[DFT-HSE06] PdRh4Ta5 [P4/mmm, no. 123], (110) surface plane, 8.0 Å thick layer: calculated band gap = 0.0 eV